{"compound": "Sn_Ga+H near the a-SiO2/a-InGaZnO4 interface (model 2)", "system": "3.9 Å into the a-InGaZnO4 from interface 1", "method": "HISS", "remark": "one site in one model; not checked against measurements", "binding energy (positive if bound) relative to a free H atom (Fermi level at the VBM of amorphous InGaZnO4) [eV]": 5.96, "binding energy (positive if bound) relative to a free H atom (Fermi level at mid-gap of amorphous InGaZnO4) [eV]": 4.18, "binding energy (positive if bound) relative to a free H atom (Fermi level at the CBM of amorphous InGaZnO4) [eV]": 2.41}